r2SCAN meta-GGA gives monoclinic IrNi3 (C2/m) an absorptive part of the interband relative permittivity at 3 eV of 14 and an absorptive part of the interband relative permittivity at 5 eV of 5.0. r2SCAN+rVV10 predicts that orthorhombic CaTe4Y3 (Cmmm) has an absorptive part of the interband relative permittivity at 3 eV of 2.2 and an absorptive part of the interband relative permittivity at 5 eV of 9.1. r2SCAN meta-GGA predicts that orthorhombic GeIr5Sc2 (Pbam) has an absorptive part of the interband relative permittivity at 0.5 eV of 73, an absorptive part of the interband relative permittivity at 0.75 eV of 50, an absorptive part of the interband relative permittivity at 1 eV of 42, an absorptive part of the interband relative permittivity at 1.25 eV of 38, an absorptive part of the interband relative permittivity at 1.5 eV of 27 and an absorptive part of the interband relative permittivity at 2 eV of 24. r2SCAN meta-GGA predicts that tetragonal Hf2ScSi2 (P4/mbm) has an absorptive part of the interband relative permittivity at 3 eV of 14 and an absorptive part of the interband relative permittivity at 5 eV of 10.